Relaxed structures from a DFT study of these cases:
- H2 adsorbed on a full inhibitor layer of trimethoxy(propyl)silane (bound by Si(nPr)(OMe)3 → SiC6H15O3* + ½ H2; 1.8 per nm²) on bare Pt(111)
- the reaction C6H15O3Si* + H2 → Si(nPr)(OMe)3 + H* at a full inhibitor layer of trimethoxy(propyl)silane (bound by Si(nPr)(OMe)3 → SiC6H15O3* + ½ H2; 1.8 per nm²) on bare Pt(111)

They can include metastable forms and reference structures, such as a clean host or a free molecule. Learned potentials proposed many of the starting structures, and made any amorphous part.

A slab (C18H45O9Pt100Si3), relaxed in r2SCAN+rVV10 with the first 50 atoms held:
175
Lattice="13.878 0 0 -6.939 12.0187 0 0 0 30" pbc="T T F"
Pt 0 1.602 6
Pt 2.776 1.602 6
Pt 5.551 1.602 6
Pt 8.327 1.602 6
Pt 11.102 1.602 6
Pt -1.388 4.006 6
Pt 1.388 4.006 6
Pt 4.163 4.006 6
Pt 6.939 4.006 6
Pt 9.715 4.006 6
Pt -2.776 6.41 6
Pt 0 6.41 6
Pt 2.776 6.41 6
Pt 5.551 6.41 6
Pt 8.327 6.41 6
Pt -4.163 8.814 6
Pt -1.388 8.814 6
Pt 1.388 8.814 6
Pt 4.163 8.814 6
Pt 6.939 8.814 6
Pt -5.551 11.217 6
Pt -2.776 11.217 6
Pt 0 11.217 6
Pt 2.776 11.217 6
Pt 5.551 11.217 6
Pt 1.388 0.801 8.266
Pt 4.163 0.801 8.266
Pt 6.939 0.801 8.266
Pt 9.715 0.801 8.266
Pt 12.49 0.801 8.266
Pt 0 3.205 8.266
Pt 2.776 3.205 8.266
Pt 5.551 3.205 8.266
Pt 8.327 3.205 8.266
Pt 11.102 3.205 8.266
Pt -1.388 5.609 8.266
Pt 1.388 5.609 8.266
Pt 4.163 5.609 8.266
Pt 6.939 5.609 8.266
Pt 9.715 5.609 8.266
Pt -2.776 8.012 8.266
Pt 0 8.012 8.266
Pt 2.776 8.012 8.266
Pt 5.551 8.012 8.266
Pt 8.327 8.012 8.266
Pt -4.163 10.416 8.266
Pt -1.388 10.416 8.266
Pt 1.388 10.416 8.266
Pt 4.163 10.416 8.266
Pt 6.939 10.416 8.266
Pt 2.769 0.015 10.533
Pt 5.553 0.008 10.508
Pt -1.378 2.403 10.487
Pt 1.407 2.38 10.529
Pt 6.927 2.394 10.505
Pt 9.735 2.404 10.49
Pt -2.773 4.827 10.535
Pt 0.01 4.806 10.501
Pt 2.791 4.801 10.5
Pt 5.545 4.801 10.505
Pt 8.327 4.8 10.491
Pt 1.377 7.2 10.5
Pt 4.177 7.228 10.49
Pt 6.957 7.212 10.489
Pt -5.532 9.61 10.495
Pt -2.767 9.615 10.507
Pt -0.009 9.6 10.5
Pt 2.788 9.619 10.508
Pt 1.416 12.006 10.503
Pt 6.922 11.998 10.541
Pt 4.151 2.388 10.565
Pt -4.136 7.198 10.555
Pt -1.401 7.196 10.565
Pt 5.565 9.635 10.55
Pt 4.187 12.004 10.567
Pt -0.002 1.597 12.758
Pt 5.565 1.595 12.817
Pt 8.345 1.603 12.752
Pt 11.112 1.605 12.787
Pt -1.386 3.989 12.763
Pt 1.391 4.019 12.759
Pt 4.176 4.026 12.802
Pt 6.957 4.015 12.776
Pt 9.712 3.996 12.772
Pt 0.013 6.401 12.809
Pt 2.802 6.412 12.762
Pt 5.567 6.414 12.777
Pt 8.32 6.397 12.781
Pt -4.172 8.817 12.793
Pt -1.378 8.824 12.809
Pt 1.406 8.813 12.76
Pt 4.172 8.789 12.789
Pt 6.954 8.792 12.779
Pt -5.538 11.203 12.778
Pt -2.777 11.208 12.776
Pt 0.004 11.216 12.762
Pt 2.776 11.209 12.825
Pt 2.765 1.603 12.987
Pt -2.798 6.399 13.008
Pt 5.569 11.188 13.031
H 0.5 1.892 14.995
C 2.64 1.571 15.074
C -2.767 6.166 15.085
C 5.73 11.236 15.12
O 5.531 1.588 15.223
H -2.434 5.12 15.177
H 8.986 5.808 15.213
H -4.551 8.35 15.228
H 4.568 8.651 15.173
H 7.001 9.492 15.162
H 2.623 0.498 15.316
H 9.717 2.978 15.333
O 0.012 6.43 15.264
O -1.285 8.762 15.335
H 1.034 10.268 15.333
O 2.773 11.329 15.273
H 6.516 11.991 15.255
H 1.741 7.574 15.396
H 7.5 1.079 15.461
H 7.191 2.824 15.45
H 1.4 3.314 15.452
O 4.129 3.951 15.457
O 11.199 1.562 15.552
C 1.36 2.228 15.605
H 5.931 4.974 15.611
H 1.928 5.823 15.642
H -2.855 10.066 15.709
H -1.233 10.774 15.678
C 6.816 1.858 15.804
Si 4.157 2.348 15.776
H 4.459 5.925 15.844
C 9.768 6.307 15.807
Si -1.378 7.178 15.761
C 6.209 9.94 15.783
Si 4.189 11.966 15.836
C 1.293 6.686 15.852
C -1.813 9.908 16.002
C 1.832 10.555 16.022
C 10.302 2.504 16.13
C 4.932 4.966 16.059
C 9.327 7.725 16.134
C 5.149 8.889 16.079
H 5.613 7.959 16.416
H 2.303 9.655 16.422
H 8.312 7.739 16.535
H 10.886 3.272 16.644
H 9.831 5.732 16.744
H 6.708 10.214 16.726
H 9.624 2.03 16.849
H 1.428 11.147 16.847
H 6.747 1.859 16.895
H 1.191 6.828 16.932
H -3.89 8.189 16.872
H 4.457 9.226 16.855
C 1.045 1.909 17.065
H 4.997 4.81 17.138
H -1.738 9.778 17.085
H 0.99 0.827 17.221
H 0.074 2.332 17.334
O 4.267 2.258 17.418
O -1.36 7.216 17.406
O 4.023 11.729 17.457
H 5.179 0.401 17.698
H 1.798 2.315 17.743
H -0.713 5.248 17.692
H 3.428 0.441 17.992
C 4.358 1.011 18.09
C -1.328 6.019 18.17
H 11.967 1.329 18.295
H -2.338 5.623 18.312
C 11.844 0.249 18.424
H 5.892 11.799 18.368
H 4.539 1.206 19.147
H -0.903 6.248 19.148
H 11.423 0.059 19.412

A slab (C18H47O9Pt100Si3), relaxed in r2SCAN+rVV10 with the first 50 atoms held:
177
Lattice="13.878 0 0 -6.939 12.0187 0 0 0 30" pbc="T T F"
Pt 0 1.602 6
Pt 2.776 1.602 6
Pt 5.551 1.602 6
Pt 8.327 1.602 6
Pt 11.102 1.602 6
Pt -1.388 4.006 6
Pt 1.388 4.006 6
Pt 4.163 4.006 6
Pt 6.939 4.006 6
Pt 9.715 4.006 6
Pt -2.776 6.41 6
Pt 0 6.41 6
Pt 2.776 6.41 6
Pt 5.551 6.41 6
Pt 8.327 6.41 6
Pt -4.163 8.814 6
Pt -1.388 8.814 6
Pt 1.388 8.814 6
Pt 4.163 8.814 6
Pt 6.939 8.814 6
Pt -5.551 11.217 6
Pt -2.776 11.217 6
Pt 0 11.217 6
Pt 2.776 11.217 6
Pt 5.551 11.217 6
Pt 1.388 0.801 8.266
Pt 4.163 0.801 8.266
Pt 6.939 0.801 8.266
Pt 9.715 0.801 8.266
Pt 12.49 0.801 8.266
Pt 0 3.205 8.266
Pt 2.776 3.205 8.266
Pt 5.551 3.205 8.266
Pt 8.327 3.205 8.266
Pt 11.102 3.205 8.266
Pt -1.388 5.609 8.266
Pt 1.388 5.609 8.266
Pt 4.163 5.609 8.266
Pt 6.939 5.609 8.266
Pt 9.715 5.609 8.266
Pt -2.776 8.012 8.266
Pt 0 8.012 8.266
Pt 2.776 8.012 8.266
Pt 5.551 8.012 8.266
Pt 8.327 8.012 8.266
Pt -4.163 10.416 8.266
Pt -1.388 10.416 8.266
Pt 1.388 10.416 8.266
Pt 4.163 10.416 8.266
Pt 6.939 10.416 8.266
Pt 2.763 0.015 10.535
Pt 5.55 0.007 10.505
Pt -1.376 2.401 10.491
Pt 1.403 2.379 10.535
Pt 6.929 2.393 10.501
Pt 9.738 2.402 10.492
Pt -2.769 4.828 10.535
Pt 0.013 4.805 10.502
Pt 2.792 4.795 10.507
Pt 5.545 4.798 10.504
Pt 8.33 4.801 10.488
Pt 1.378 7.201 10.499
Pt 4.176 7.224 10.488
Pt 6.96 7.213 10.488
Pt -5.533 9.612 10.5
Pt -2.77 9.616 10.506
Pt -0.012 9.602 10.5
Pt 2.785 9.618 10.502
Pt 5.565 9.632 10.545
Pt 1.412 12.007 10.497
Pt 6.921 11.995 10.547
Pt 4.149 2.387 10.564
Pt -4.135 7.199 10.555
Pt -1.401 7.199 10.564
Pt 4.188 12.005 10.565
Pt 0.003 1.589 12.768
Pt 5.573 1.591 12.809
Pt 8.346 1.6 12.752
Pt 11.116 1.596 12.794
Pt -1.386 3.986 12.765
Pt 1.384 4.014 12.767
Pt 4.184 4.025 12.808
Pt 6.967 4.013 12.769
Pt 9.717 3.997 12.769
Pt 0.012 6.404 12.808
Pt 2.796 6.412 12.758
Pt 5.569 6.416 12.767
Pt 8.323 6.397 12.777
Pt -4.173 8.817 12.792
Pt -1.379 8.824 12.81
Pt 1.4 8.816 12.761
Pt 4.164 8.787 12.776
Pt 6.952 8.791 12.785
Pt -5.539 11.202 12.793
Pt -2.776 11.21 12.771
Pt 0.004 11.217 12.764
Pt 2.767 11.205 12.813
Pt 2.768 1.608 12.992
Pt -2.791 6.399 13.011
Pt 5.558 11.176 13.026
C 2.757 1.514 15.08
H 1.297 3.942 15.083
C -2.738 6.176 15.089
H 4.18 8.701 15.122
C 5.654 11.152 15.115
H 2.943 0.445 15.243
H 0.603 1.477 15.16
H -2.363 5.145 15.181
H 9.034 5.729 15.224
H -4.573 8.293 15.205
H 6.701 9.261 15.179
O 5.598 1.609 15.309
H 9.8 3.071 15.301
O 4.235 3.982 15.298
O 0.03 6.522 15.316
O -1.322 8.817 15.311
H 6.521 11.801 15.292
H 7.618 1.32 15.441
O 11.236 1.596 15.443
H 1.566 7.919 15.432
O 2.739 11.406 15.362
H 7.126 3.019 15.478
H 0.897 10.557 15.471
H 4.374 5.991 15.586
H 2.032 6.209 15.564
H -1.353 10.84 15.614
H 5.911 5.131 15.742
H -2.941 10.057 15.685
C 1.431 1.881 15.763
C 6.87 2.013 15.829
Si 4.214 2.408 15.755
C 9.793 6.268 15.811
Si -1.389 7.239 15.769
C 5.946 9.8 15.777
Si 4.188 12.017 15.829
C 1.285 6.949 15.855
H -5.21 10.776 15.865
C 1.162 3.357 16.009
C 4.842 5.086 15.971
C 4.764 8.884 16.041
C -1.89 9.955 15.963
C 10.419 2.586 16.065
C 9.301 7.674 16.115
C 1.71 10.821 16.152
H 0.126 3.508 16.323
H 5.108 7.915 16.408
H 11.068 3.337 16.524
H 8.274 7.664 16.49
H -5.132 10.769 16.608
H 1.386 1.346 16.724
H 2.066 9.918 16.652
H 6.44 10.005 16.737
H 9.775 2.152 16.838
H 1.826 3.779 16.769
H 9.881 5.711 16.757
H 4.092 9.308 16.792
H 6.856 1.991 16.924
H 1.226 7.017 16.946
H -3.949 8.164 16.864
H 1.353 11.527 16.906
H 4.685 5 17.049
H -1.793 9.85 17.047
O 4.217 2.462 17.401
O -1.412 7.321 17.411
O 4.139 11.904 17.473
H -0.684 5.391 17.755
H 3.398 0.614 17.919
H 5.171 0.699 17.977
H 12.227 1.509 18.098
H 6.14 11.97 18.053
C 4.249 1.262 18.159
C -1.32 6.155 18.217
C 12.118 0.432 18.268
H -2.312 5.728 18.394
H 4.201 1.525 19.216
H -0.885 6.434 19.178
H 11.871 0.264 19.316

A slab (C18H47O9Pt100Si3), relaxed in r2SCAN+rVV10 with the first 50 atoms held:
177
Lattice="13.878 0 0 -6.939 12.0187 0 0 0 30" pbc="T T F"
Pt 0 1.602 6
Pt 2.776 1.602 6
Pt 5.551 1.602 6
Pt 8.327 1.602 6
Pt 11.102 1.602 6
Pt -1.388 4.006 6
Pt 1.388 4.006 6
Pt 4.163 4.006 6
Pt 6.939 4.006 6
Pt 9.715 4.006 6
Pt -2.776 6.41 6
Pt 0 6.41 6
Pt 2.776 6.41 6
Pt 5.551 6.41 6
Pt 8.327 6.41 6
Pt -4.163 8.814 6
Pt -1.388 8.814 6
Pt 1.388 8.814 6
Pt 4.163 8.814 6
Pt 6.939 8.814 6
Pt -5.551 11.217 6
Pt -2.776 11.217 6
Pt 0 11.217 6
Pt 2.776 11.217 6
Pt 5.551 11.217 6
Pt 1.388 0.801 8.266
Pt 4.163 0.801 8.266
Pt 6.939 0.801 8.266
Pt 9.715 0.801 8.266
Pt 12.49 0.801 8.266
Pt 0 3.205 8.266
Pt 2.776 3.205 8.266
Pt 5.551 3.205 8.266
Pt 8.327 3.205 8.266
Pt 11.102 3.205 8.266
Pt -1.388 5.609 8.266
Pt 1.388 5.609 8.266
Pt 4.163 5.609 8.266
Pt 6.939 5.609 8.266
Pt 9.715 5.609 8.266
Pt -2.776 8.012 8.266
Pt 0 8.012 8.266
Pt 2.776 8.012 8.266
Pt 5.551 8.012 8.266
Pt 8.327 8.012 8.266
Pt -4.163 10.416 8.266
Pt -1.388 10.416 8.266
Pt 1.388 10.416 8.266
Pt 4.163 10.416 8.266
Pt 6.939 10.416 8.266
Pt 2.767 0.014 10.531
Pt 5.552 0.007 10.507
Pt -1.378 2.403 10.486
Pt 1.406 2.381 10.529
Pt 6.925 2.393 10.505
Pt 9.734 2.404 10.49
Pt -2.774 4.827 10.535
Pt 0.01 4.805 10.5
Pt 2.791 4.801 10.502
Pt 5.543 4.8 10.507
Pt 8.325 4.799 10.491
Pt 1.377 7.199 10.5
Pt 4.175 7.228 10.491
Pt 6.956 7.212 10.488
Pt -5.533 9.608 10.495
Pt -2.767 9.613 10.506
Pt -0.01 9.599 10.499
Pt 2.786 9.621 10.511
Pt 1.415 12.005 10.502
Pt 6.92 11.996 10.541
Pt 4.15 2.388 10.564
Pt -4.137 7.196 10.555
Pt -1.402 7.194 10.565
Pt 5.564 9.634 10.551
Pt 4.186 12.004 10.567
Pt 8.343 1.605 12.748
Pt -0.005 1.596 12.756
Pt 5.564 1.591 12.814
Pt 11.111 1.607 12.786
Pt -1.388 3.991 12.763
Pt 1.388 4.019 12.759
Pt 4.173 4.027 12.806
Pt 6.956 4.015 12.778
Pt 9.71 3.999 12.773
Pt 0.011 6.401 12.811
Pt 2.799 6.412 12.764
Pt 5.566 6.413 12.778
Pt 8.317 6.396 12.781
Pt -4.175 8.813 12.794
Pt -1.38 8.819 12.809
Pt 1.402 8.809 12.76
Pt 4.171 8.787 12.79
Pt 6.952 8.789 12.779
Pt -5.54 11.198 12.777
Pt -2.779 11.201 12.773
Pt 0.002 11.21 12.76
Pt 2.774 11.209 12.826
Pt 2.762 1.599 12.978
Pt -2.801 6.4 13.012
Pt 5.568 11.185 13.032
H 0.493 1.859 14.982
C 2.633 1.549 15.063
C -2.759 6.163 15.088
C 5.718 11.234 15.122
O 5.524 1.571 15.207
H -2.416 5.12 15.175
H 9.007 5.753 15.246
H -4.588 8.311 15.219
H 4.557 8.642 15.152
H 6.984 9.488 15.184
O 2.751 11.366 15.249
H 2.622 0.473 15.296
H 9.732 3.01 15.322
O 0.012 6.428 15.267
H 1.842 7.398 15.347
H 6.508 11.982 15.262
H 7.214 2.767 15.414
O 4.118 3.933 15.429
O -1.28 8.766 15.359
H 0.909 10.5 15.377
H 7.475 1.015 15.5
O 11.192 1.573 15.54
H 1.383 3.281 15.456
C 1.35 2.193 15.599
H 5.919 4.945 15.668
H -2.903 10.017 15.69
H -1.307 10.781 15.701
C 6.808 1.826 15.798
Si 4.149 2.331 15.759
H 1.846 5.677 15.786
H 4.444 5.914 15.777
C 9.781 6.285 15.82
Si -1.374 7.178 15.769
C 6.182 9.936 15.791
Si 4.177 11.976 15.824
C 1.293 6.614 15.878
C 1.844 10.502 15.94
H 2.237 9.485 15.964
C -1.865 9.894 16.01
C 10.289 2.507 16.122
C 4.893 4.958 16.05
C 9.306 7.696 16.13
C 5.116 8.888 16.071
H 5.57 7.96 16.427
H 8.291 7.69 16.534
H 10.865 3.254 16.676
H 6.664 10.209 16.744
H 9.586 2.021 16.806
H 9.876 5.733 16.768
H 4.403 9.231 16.826
H 6.719 1.875 16.886
H 1.178 6.886 16.932
H -3.922 8.182 16.863
H 1.686 10.863 16.959
C 1.032 1.856 17.054
H 4.889 4.831 17.135
H -1.814 9.77 17.095
H 1.005 0.772 17.203
H 0.049 2.252 17.32
O 4.255 2.248 17.402
O -1.362 7.196 17.415
O 4 11.737 17.443
H 7.992 4.438 17.553
H 3.563 0.295 17.673
H 1.77 2.275 17.741
H -0.749 5.21 17.651
H 5.293 0.54 17.989
C 4.301 0.998 18.073
H 7.758 4.157 18.201
C -1.321 5.991 18.165
H 5.89 11.872 18.305
C 11.816 0.252 18.417
H 11.865 1.344 18.355
H -2.332 5.618 18.352
H 4.081 1.167 19.128
H -0.843 6.198 19.124
H 4.501 11.993 19.402

A slab (C18H45O9Pt100Si3), relaxed in r2SCAN+rVV10 with the first 50 atoms held:
175
Lattice="13.878 0 0 -6.939 12.0187 0 0 0 30" pbc="T T F"
Pt 0 1.602 6
Pt 2.776 1.602 6
Pt 5.551 1.602 6
Pt 8.327 1.602 6
Pt 11.102 1.602 6
Pt -1.388 4.006 6
Pt 1.388 4.006 6
Pt 4.163 4.006 6
Pt 6.939 4.006 6
Pt 9.715 4.006 6
Pt -2.776 6.41 6
Pt 0 6.41 6
Pt 2.776 6.41 6
Pt 5.551 6.41 6
Pt 8.327 6.41 6
Pt -4.163 8.814 6
Pt -1.388 8.814 6
Pt 1.388 8.814 6
Pt 4.163 8.814 6
Pt 6.939 8.814 6
Pt -5.551 11.217 6
Pt -2.776 11.217 6
Pt 0 11.217 6
Pt 2.776 11.217 6
Pt 5.551 11.217 6
Pt 1.388 0.801 8.266
Pt 4.163 0.801 8.266
Pt 6.939 0.801 8.266
Pt 9.715 0.801 8.266
Pt 12.49 0.801 8.266
Pt 0 3.205 8.266
Pt 2.776 3.205 8.266
Pt 5.551 3.205 8.266
Pt 8.327 3.205 8.266
Pt 11.102 3.205 8.266
Pt -1.388 5.609 8.266
Pt 1.388 5.609 8.266
Pt 4.163 5.609 8.266
Pt 6.939 5.609 8.266
Pt 9.715 5.609 8.266
Pt -2.776 8.012 8.266
Pt 0 8.012 8.266
Pt 2.776 8.012 8.266
Pt 5.551 8.012 8.266
Pt 8.327 8.012 8.266
Pt -4.163 10.416 8.266
Pt -1.388 10.416 8.266
Pt 1.388 10.416 8.266
Pt 4.163 10.416 8.266
Pt 6.939 10.416 8.266
Pt 2.767 0.014 10.532
Pt 5.552 0.008 10.507
Pt -1.378 2.403 10.487
Pt 1.406 2.381 10.529
Pt 6.926 2.394 10.505
Pt 9.735 2.404 10.489
Pt -2.773 4.827 10.535
Pt 0.01 4.806 10.5
Pt 2.791 4.8 10.501
Pt 5.544 4.801 10.506
Pt 8.326 4.8 10.49
Pt 1.378 7.2 10.5
Pt 4.177 7.227 10.49
Pt 6.957 7.213 10.489
Pt -5.533 9.61 10.496
Pt -2.768 9.615 10.507
Pt -0.01 9.6 10.499
Pt 2.788 9.619 10.508
Pt 1.415 12.006 10.502
Pt 6.922 11.998 10.542
Pt 4.15 2.388 10.564
Pt -4.137 7.198 10.555
Pt -1.402 7.197 10.565
Pt 5.565 9.636 10.551
Pt 4.187 12.005 10.566
Pt -0.002 1.598 12.758
Pt 5.566 1.594 12.815
Pt 8.345 1.605 12.75
Pt 11.112 1.606 12.788
Pt -1.386 3.99 12.763
Pt 1.39 4.019 12.76
Pt 4.176 4.027 12.806
Pt 6.957 4.016 12.777
Pt 9.712 3.998 12.772
Pt 0.012 6.402 12.809
Pt 2.8 6.412 12.761
Pt 5.566 6.414 12.777
Pt 8.318 6.397 12.779
Pt -4.174 8.816 12.793
Pt -1.38 8.823 12.809
Pt 1.403 8.813 12.759
Pt 4.169 8.789 12.789
Pt 6.951 8.792 12.78
Pt -5.539 11.202 12.778
Pt -2.778 11.207 12.774
Pt 0.002 11.215 12.761
Pt 2.775 11.21 12.822
Pt 2.766 1.603 12.983
Pt -2.798 6.399 13.01
Pt 5.567 11.189 13.031
H 0.502 1.882 14.988
C 2.642 1.557 15.069
C -2.76 6.165 15.087
C 5.72 11.236 15.121
O 5.534 1.579 15.225
H -2.425 5.121 15.177
H 8.996 5.799 15.22
H -4.536 8.35 15.232
H 4.544 8.659 15.16
H 6.982 9.487 15.17
H 2.628 0.482 15.302
H 9.708 2.982 15.32
O 0.016 6.432 15.266
O -1.282 8.766 15.343
H 1.006 10.31 15.322
O 2.761 11.343 15.266
H 6.509 11.987 15.26
H 7.195 2.817 15.421
O 4.129 3.939 15.442
H 1.754 7.56 15.389
H 7.501 1.072 15.486
H 1.402 3.295 15.476
O 11.192 1.569 15.55
C 1.361 2.206 15.608
H 5.936 4.945 15.67
H 1.924 5.81 15.651
H -2.863 10.058 15.714
H -1.247 10.779 15.694
C 6.817 1.862 15.802
Si 4.157 2.337 15.772
H 4.465 5.918 15.797
C 9.775 6.303 15.811
Si -1.373 7.18 15.763
C 6.187 9.937 15.785
Si 4.179 11.972 15.833
C 1.297 6.68 15.853
C -1.822 9.906 16.011
C 1.82 10.56 16.005
C 10.288 2.508 16.121
C 4.913 4.959 16.061
C 9.332 7.721 16.135
C 5.12 8.892 16.071
H 5.575 7.958 16.409
H 2.284 9.639 16.363
H 8.312 7.734 16.527
H 10.866 3.278 16.641
H 9.843 5.731 16.75
H 6.679 10.206 16.733
H 9.605 2.034 16.835
H 4.424 9.23 16.843
H 6.744 1.896 16.892
H 1.197 6.834 16.932
H -3.892 8.181 16.881
H 1.443 11.129 16.858
C 1.039 1.858 17.06
H 4.917 4.827 17.146
H -1.752 9.775 17.094
H 1.001 0.772 17.197
H 0.059 2.26 17.328
O 4.26 2.258 17.415
O -1.358 7.214 17.408
O 4.008 11.732 17.454
H -0.774 5.22 17.658
H 3.498 0.36 17.83
H 1.779 2.263 17.752
H 5.269 0.486 17.853
C 4.338 1.012 18.091
C -1.328 6.016 18.17
H 11.868 1.355 18.341
H 5.896 11.885 18.321
C 11.82 0.264 18.423
H -2.344 5.662 18.371
H -0.837 6.224 19.121
H 4.309 1.205 19.164
H 11.44 0.003 19.411

A slab (C12H31O6Pt100Si2), relaxed in r2SCAN+rVV10 with the first 50 atoms held:
151
Lattice="13.878 0 0 -6.939 12.0187 0 0 0 30" pbc="T T F"
Pt 0 1.602 6
Pt 2.776 1.602 6
Pt 5.551 1.602 6
Pt 8.327 1.602 6
Pt 11.102 1.602 6
Pt -1.388 4.006 6
Pt 1.388 4.006 6
Pt 4.163 4.006 6
Pt 6.939 4.006 6
Pt 9.715 4.006 6
Pt -2.776 6.41 6
Pt 0 6.41 6
Pt 2.776 6.41 6
Pt 5.551 6.41 6
Pt 8.327 6.41 6
Pt -4.163 8.814 6
Pt -1.388 8.814 6
Pt 1.388 8.814 6
Pt 4.163 8.814 6
Pt 6.939 8.814 6
Pt -5.551 11.217 6
Pt -2.776 11.217 6
Pt 0 11.217 6
Pt 2.776 11.217 6
Pt 5.551 11.217 6
Pt 1.388 0.801 8.266
Pt 4.163 0.801 8.266
Pt 6.939 0.801 8.266
Pt 9.715 0.801 8.266
Pt 12.49 0.801 8.266
Pt 0 3.205 8.266
Pt 2.776 3.205 8.266
Pt 5.551 3.205 8.266
Pt 8.327 3.205 8.266
Pt 11.102 3.205 8.266
Pt -1.388 5.609 8.266
Pt 1.388 5.609 8.266
Pt 4.163 5.609 8.266
Pt 6.939 5.609 8.266
Pt 9.715 5.609 8.266
Pt -2.776 8.012 8.266
Pt 0 8.012 8.266
Pt 2.776 8.012 8.266
Pt 5.551 8.012 8.266
Pt 8.327 8.012 8.266
Pt -4.163 10.416 8.266
Pt -1.388 10.416 8.266
Pt 1.388 10.416 8.266
Pt 4.163 10.416 8.266
Pt 6.939 10.416 8.266
Pt 5.546 0.003 10.506
Pt 1.388 2.39 10.494
Pt 4.167 2.398 10.509
Pt 6.943 2.396 10.497
Pt 9.737 2.392 10.504
Pt 12.493 2.396 10.505
Pt -2.767 4.829 10.533
Pt 0.013 4.809 10.514
Pt 2.792 4.794 10.504
Pt 5.556 4.803 10.504
Pt 8.327 4.801 10.492
Pt 1.388 7.195 10.505
Pt 4.176 7.22 10.489
Pt 6.952 7.212 10.491
Pt -5.53 9.605 10.515
Pt -2.765 9.611 10.53
Pt -0.007 9.605 10.508
Pt 2.79 9.622 10.501
Pt 5.566 9.635 10.54
Pt -4.17 12.013 10.511
Pt 1.413 12.007 10.506
Pt 6.934 11.996 10.549
Pt -4.132 7.204 10.559
Pt -1.388 7.201 10.572
Pt 4.191 12.008 10.572
Pt 0.033 1.608 12.779
Pt 2.798 1.628 12.789
Pt 5.565 1.616 12.803
Pt 8.315 1.611 12.774
Pt 11.119 1.608 12.817
Pt -1.369 3.983 12.765
Pt 1.421 3.989 12.787
Pt 4.191 3.998 12.803
Pt 6.949 3.997 12.792
Pt 9.714 4.001 12.754
Pt 0.041 6.377 12.821
Pt 2.818 6.382 12.768
Pt 5.566 6.382 12.785
Pt 8.319 6.388 12.776
Pt -4.168 8.776 12.826
Pt -1.351 8.816 12.82
Pt 1.416 8.804 12.752
Pt 4.171 8.774 12.772
Pt 6.935 8.776 12.771
Pt -5.563 11.247 12.819
Pt 0.003 11.234 12.769
Pt 2.766 11.208 12.82
Pt -2.728 11.26 12.814
Pt -2.782 6.387 13.004
Pt 5.571 11.186 13.001
H -4.164 10.433 13.667
C -2.71 6.145 15.08
H 4.431 8.686 15.09
C 5.708 11.225 15.087
H -2.329 5.116 15.161
O 0.063 6.494 15.24
H 6.898 9.426 15.169
O 2.816 11.168 15.238
H 6.516 11.953 15.243
O 11.037 1.553 15.312
H 9.066 5.686 15.26
H -4.597 8.241 15.25
O -1.296 8.785 15.273
H 1.679 7.798 15.421
H 9.025 2.095 15.462
H 10.204 3.411 15.522
H 2.039 6.062 15.547
H 1.079 10.138 15.538
H -1.331 10.806 15.556
Si -1.349 7.205 15.736
Si 4.161 11.972 15.744
C 9.834 6.227 15.83
C 1.328 6.842 15.822
C 6.103 9.906 15.764
H -2.883 10.003 15.84
H 0.947 11.89 15.787
C 10.005 2.391 15.851
C 1.582 11.015 15.947
C 4.989 8.9 16.017
C -1.805 9.921 15.982
C 9.332 7.624 16.158
H 5.397 7.949 16.367
H 8.326 7.589 16.583
H 6.579 10.156 16.724
H 9.952 5.665 16.77
H 4.273 9.264 16.758
H 10.005 2.339 16.944
H 1.232 6.903 16.909
H -3.893 8.126 16.878
H -1.568 9.827 17.043
H 1.781 10.88 17.012
O -1.335 7.291 17.373
O 4.052 11.913 17.382
H -1.273 5.209 17.615
H 12.074 1.581 17.962
H 12.932 0.035 18.123
C 11.957 0.522 18.214
C -1.377 6.133 18.195
H -2.324 6.101 18.737
H -0.559 6.181 18.916
H 11.618 0.439 19.247

A molecule (C6H16O3Si), relaxed in r2SCAN+rVV10:
26
C6H16O3Si
Si 0.438 -0.282 -0.276
C -2.719 0.97 -0.389
C -1.978 0.478 -1.626
C -1.025 -0.687 -1.333
H -3.308 0.165 0.057
H -2.026 1.334 0.372
H -3.405 1.783 -0.635
H -2.707 0.167 -2.381
H -1.412 1.304 -2.066
H -1.573 -1.517 -0.87
C -0.483 -0.811 2.19
O 0.112 0.106 1.287
H -1.561 -0.888 2.012
H -0.324 -0.446 3.205
H -0.041 -1.808 2.101
C 2.635 -1.681 0.356
O 1.38 -1.622 -0.302
H 2.59 -1.232 1.354
H 2.921 -2.728 0.456
H 3.402 -1.164 -0.227
C 1.973 1.965 -0.167
O 1.176 1.036 -0.883
H 2.039 2.88 -0.757
H 1.534 2.196 0.806
H 2.984 1.575 -0.016
H -0.622 -1.092 -2.268
